DFT results

| Compound | Symmetry | Case | Functional | Remark | Result |
|---|---|---|---|---|---|
| Cu3Sn4 | C2/m | - | LDA | - | density of states within about 0.2 eV of the Fermi level 0.353 states/eV per atom |
| La3YO | Pm-3m | under 2 GPa pressure | LDA | - | density of states within about 0.2 eV of the Fermi level 0.748 states/eV per atom |
| Hf3Se | Cmcm | at the lattice parameters of Ti3Se | HSEsol | - | density of states within about 0.2 eV of the Fermi level 0.297 states/eV per atom |
| Zr3Cu4Ge2 | P-62m | - | MS-B86bl | - | density of states within about 0.2 eV of the Fermi level 0.358 states/eV per atom |
| ordered Mo0.125W0.875 | P4/mmm | - | PBEsol | doubtful | density of states within about 0.2 eV of the Fermi level 0.517 states/eV per atom |
| ordered Hf0.5Zr1.5Cu | P4mm | at the lattice parameters of HfZr3Au2 | r2SCAN | - | density of states within about 0.2 eV of the Fermi level 0.571 states/eV per atom |
| TaWMo4 | Cmmm | (010) biaxial strain, ε = -3% | r2SCAN | - | density of states within about 0.2 eV of the Fermi level 0.443 states/eV per atom; energy relative to the unstrained cell 51.06 meV/atom; mean in-plane stress, positive in tension -17.63 GPa |
| PtBiTe | Pmn21 | - | mBEEF | - | density of states within about 0.2 eV of the Fermi level 0.498 states/eV per atom |
| Ru5Pt3 | Amm2 | - | HSE06 | - | density of states within about 0.2 eV of the Fermi level 0.914 states/eV per atom |
| Ir2In2B | Immm | - | WC | - | density of states within about 0.2 eV of the Fermi level 0.319 states/eV per atom |
| Ti2MnB2 | Cmmm | - | r2SCAN | - | density of states within about 0.2 eV of the Fermi level 0.398 states/eV per atom |
| ordered PbGe0.5Sn0.5 | Pmm2 | under 3 GPa pressure | HSE06 | - | density of states within about 0.2 eV of the Fermi level 0.153 states/eV per atom |